LDA gives VPt3 (P63/mmc, No. 194) (spins ferromagnetic) a magnetic moment per atom of 0.08 μ_B/atom. When VPt3 (Cu3Au type, Pm-3m) is measured, the saturation moment per atom is 0.0253 μB (atomically ordered).